Task: estimate the PBE result for hexagonal ordered Hf0.5Zr0.5N(11-20) surface [No. 187] (9.4 Å slab).
Answer: work function 3.2 eV

Q: What does PBE give for a (11-20) thin film of CoPt (around 8 Å thick, {110} surface in the parent cubic setting, substitutional Ir on the outermost Co sites)?
A: The work function is 5.1 eV.